Simulation summary

[r2SCAN] GeMoSi₃W (#63), Ga at the Ge position, 16.7% Ga doping: density of states within about 0.4 eV of the Fermi level = 0.180 states/eV per atom
[OFR2] Ni₃P (trinickel phosphide) (#63), (001) surface plane, 6.6 Å slab: density of states within about 0.2 eV of the Fermi level = 0.734 states/eV per atom
[HSE06] O₁₂Si₃WZn₃ (#146), Ga at the Si position, 1 out of 6: calculated widest gap near the Fermi level = 2.872 eV, calculated gap between filled and empty levels = 2.872 eV, net spin moment of the cell = 1 μB, largest spin moment on one atom = 0.612 μB
[LDA] Ba2PN3 (P-1): calculated smallest direct gap = 1.792 eV
[HSE06] Mg₃O₆Ru (#148), Mn at the Ru position (site 2 of 2), 1 out of 4 (remark: doubtful: the average over energy may be far from the value at the Fermi level itself, and can even change the other way): density of states within about 0.4 eV of the Fermi level = 0.135 states/eV per atom
[r2SCAN] Hf3TiAs4 (P3m1), Nb substituting for Ti, 1 in 4: density of states within about 0.4 eV of the Fermi level = 0.364 states/eV per atom
[PBEsol] (0001) TiZn₆ surface (#166), 20.7 Å slab: density of states within about 0.2 eV of the Fermi level = 0.476 states/eV per atom
[PBEsol] (111) BMn₂Rh₆ surface (#225), 17.9 Å slab: work function = 5.06 eV
[PBEsol] Cu₄ZnZr (#216): density of states within about 0.4 eV of the Fermi level = 0.364 states/eV per atom
[HSE06] Zr5AgIn3 (P63/mcm), neutral Zr vacancy (14-fold site), 36-atom cell, from the pure elements (remark: doubtful: it includes the strain energy of another functional's geometry): formation energy = 2.57 eV
[PBEsol] Li₂MnScSe₄ (#10), neutral Mn vacancy, 32 atoms per supercell, pure elements as reference: formation energy = 1.54 eV
[r2SCAN] NiCr2S4 (C2/m), (001) surface, 10.3 Å film (remark: doubtful): work function = 5.45 eV
[r2SCAN+D3(BJ)] Pt₄Se₁₀Sn (#164), Pb at the Sn position, 1 out of 4: lattice constant a = 3.758 Å, lattice constant c = 26.89 Å, mean distance from the doped site to its 6 nearest neighbours = 2.793 Å, change in volume per atom = -0.506 %
[r2SCAN] (110) CuScSrTe₃ surface (#63), 8.0 Å slab: calculated band gap = 1.29 eV
[HSE06] LaOs2Cu2C (P4/mmm): calculated band gap = 0.00 eV
[r2SCAN] (100) IrO₄Rb₄ surface (#87), 12.2 Å slab (remark: not the ground state): calculated band gap = 0.42 eV